At the optB88-vdW//r2SCAN+rVV10 level, bis(ethylcyclopentadienyl)ruthenium adsorbed on a full inhibitor layer of tris(dimethylamino)(methyl)silane (bound by SiMe(NMe2)3 + H* → SiC5H15N2* + C2H7N; 1.4 per nm²), less one molecule per cell, on amorphous SiO2 with 4.1 OH per nm² (1.45 nm² cell) (remark: not checked against measurements; one patch of a glass that a learned potential made; the slab has a lower form) shows a molecular adsorption energy (negative if bound) of -1.45 eV.
According to rev-vdW-DF2//r2SCAN+rVV10, bis(ethylbenzene)molybdenum adsorbed on a full inhibitor layer of ethanol (bound by EtOH → C2H5O* + ½ H2; 6.7 per nm²), less one molecule per cell, on bare W(110) (1.48 nm² cell) (remark: not checked against measurements; a better pose may have been missed; the reference layer relaxed to a lower form) has a molecular adsorption energy (negative if bound) of -0.42 eV.
At the optB88-vdW//r2SCAN+rVV10 level, MoO2Cl2 adsorbed on a full inhibitor layer of benzoic acid (bound by PhCOOH + NH2* → C7H5O2* + NH3; 4.3 per nm²) on amorphous Si3N4 with 4.3 NH2 and 4.3 NH per nm² (1.16 nm² cell) (remark: not checked against measurements; one patch of a glass that a learned potential made; the slab has a lower form) shows a molecular adsorption energy (negative if bound) of -0.51 eV.
At the rev-vdW-DF2//r2SCAN+rVV10 level, bis(2,4-dimethylpentadienyl)ruthenium adsorbed on a full inhibitor layer of aniline (bound by aniline → C6H6N* + ½ H2; 1.9 per nm²), less one molecule per cell, on bare ruthenium(0001) (supercell area of 1.57 nm²) (remark: not checked against measurements) shows a molecular adsorption energy (negative if bound) of -2.02 eV.
At the rev-vdW-DF2//r2SCAN+rVV10 level, tetraisopropoxohafnium adsorbed on a full inhibitor layer of acetylacetone (enol) (bound by Hacac → C5H7O2* + ½ H2; 2.7 per nm²) on bare copper(111) (supercell area of 1.48 nm²) (remark: not checked against measurements; the inhibitors move aside, over an unknown barrier) shows a molecular adsorption energy (negative if bound) of -0.74 eV.
According to optB88-vdW//r2SCAN+rVV10, bis(ethylcyclopentadienyl)ruthenium adsorbed on a full inhibitor layer of butanal (bound by butanal → C4H7O* + ½ H2; 5.6 per nm²), less one molecule per cell, on bare TiN(100) surface (supercell area of 1.78 nm²) (remark: not checked against measurements) has a molecular adsorption energy (negative if bound) of -0.84 eV.
At the r2SCAN+rVV10 level, (cyclopentadienyl)tris(dimethylamido)hafnium adsorbed on a full inhibitor layer of trichloro(propyl)silane (bound by Si(nPr)Cl3 + H* → SiC3H7Cl2* + HCl; 2.5 per nm²), less one molecule per cell, on amorphous HfO₂ with 6.7×10¹⁴ OH/cm² (supercell area of 1.19 nm²) (remark: not checked against measurements; one patch of a glass that a learned potential made) shows a molecular adsorption energy (negative if bound) of -1.07 eV.